Calculated properties

According to PBE0, Ba(C2H2O4)(C2O4)·2H2O in C2/c, No. 15 has a formation enthalpy of -1.34 eV per atom. According to r2SCAN, Ba4MgAg3 in Pmm2 has a volume per atom of 38.5 Å^3/atom. At the r2SCAN+rVV10 level, a neutral Se vacancy in Mg2SiSe4 in Pnma (Se-rich) shows a defect formation energy of 2.66 eV. Measurements on MoS2 (P63/mmc) find a formation enthalpy of -275.4 kJ/mol (298 K). According to r2SCAN+D4, 1T-MoS2 has a formation enthalpy of -0.70 eV per atom. At the r2SCAN level, Ga11O15N in P1 shows a volume per atom of 10.3 Å^3/atom. At the HSE06 level, LaTaON2 in Fmmm, No. 69 shows a formation enthalpy of -2.04 eV per atom. According to r2SCAN, BaHf4N6 in Cmcm, No. 63 has a formation enthalpy of -1.76 eV per atom. According to HSE06+D3, Y2SiCl2 in R-3m, No. 166 has a net magnetic moment μ of 0.00 μB/atom. According to r2SCAN, YPd6Hg5 in Cmmm has a volume per atom of 17.9 Å^3/atom. According to r2SCAN+rVV10, Ag2HgSnSe3S in Cm, No. 8 has a volume per atom of 26.6 Å^3/atom. According to r2SCAN, Fe3Co4Si in I4/mmm, No. 139 has a ρ of 7.97 g/cm^3, a ΔE vs. competing phases of 13 meV per atom, an atomisation energy per atom of 5.00 eV per atom and a DOS at the Fermi level of 0.23 per eV per atom. According to HSE06, LaTaO4 in Cmc21 has a computed minimum direct energy gap of 5.19 eV, a ρ of 7.76 g/cm^3 and a ΔE vs. competing phases of 7 meV per atom. At the r2SCAN level, LiMgPdAl in F-43m shows a volume per atom of 15.2 Å^3/atom. According to r2SCAN, Fe2O3(111) in Ia-3, No. 206 (on: cation) (remark: with the H2O split) has a H2O adsorption energy at a metal or metalloid cation site of -1.08 eV and a cation-site adsorption energy of H2O relative to that of NH3 of -0.09 eV. At the r2SCAN level, Ni2GaO4(100) in Fd-3m, No. 227 shows a γ_surf of 1.29 J m-2. At the r2SCAN+rVV10 level, ZrRhSb(210) in F-43m, No. 216 (remark: may be polar) shows a γ_surf of 2.11 J m-2.